Computed values

According to r2SCAN, Zn on N's site in Ti2CN (I41/amd) (an ordered alloy) has a Bader charge of Zn of -0.69 e, a magnetic moment of Zn of 0 μB, a relaxation volume of 12.0 Å³, a shortest Zn-Ti distance of 2.34 Å and a shortest Zn-C distance of 3.03 Å.